DFT results

When stannite Cu2HgSnSe4 (space group I-42m) is calculated with PET-OMat-S (machine-learned potential), the formation enthalpy is -0.27 eV atom⁻¹.